## orthorhombic Fe2PdNi5 (space group Pbam), +1% biaxial strain in the (001) plane
r2SCAN meta-GGA results
density of electronic states g(E) within roughly 0.4 eV on either side of the Fermi level: 0.648 states/eV per atom
near-EF spin polarization: -58.79 %
maximum site-projected spin moment: 3.202 μ_B

## tetragonal ordered Y3Ru2Zn0.5Cd0.5 (space group P4/mmm), -2.25% uniaxial strain along [001], other dimensions held
GGA-PBEsol results
density of electronic states g(E) within roughly 0.4 eV on either side of the Fermi level: 0.615 states/eV per atom
σ (uniaxial, tension positive): -2.701 GPa